Compound, System, Functional, Remark, Height above the adsorbate-free surface's top heavy atom [Å]
a-Al2O3 (7.2 F/nm²), "F atom (bonded to Si, and to Al of the surface; F-Si 1.73 Å, F-surface Al 1.98 Å) of intact adsorbed SiF4, coverage 0.90 × 10¹⁴ cm⁻²", r2SCAN+rVV10, "one small patch, and a learned potential made the glass; the surface is metastable, as it has a lower form; at best metastable, as a reacted form is lower; a bond of the surface opens", -1.5
α-cristobalite SiO2(101) surface with 2.4 OSi(CH3)3 and 2.4 OH groups per nm², "Cl atom (bonded to Ta; Cl-Ta 2.32 Å; one of 4 alike) of intact adsorbed TaCl5, coverage 0.61 × 10¹⁴ cm⁻²", r2SCAN+rVV10, one of several forms of this termination, -1.5
clean C54 TiSi2(001) surface, "Hf atom (bonded to 3 N and 2 C, and to 2 Si of the surface) of intact adsorbed HfCp(NMe2)3, coverage 0.64 × 10¹⁴ cm⁻²", r2SCAN+rVV10, "the thin slab distorts; the surface is metastable, as it has a lower form; partly dissociated, with a bond stretched by over 18%", 2.5
clean Ru(0001) surface, "O atom (in C4CrO4; bonded to C, and to Ru of the surface; O-C 1.22 Å, O-surface Ru 2.19 Å) of reacted Cr(CO)6 (split into C4CrO4 (on Ru) and 2 × CO (on Ru)), coverage 0.99 × 10¹⁴ cm⁻²", r2SCAN+rVV10, other products may be lower, 2.2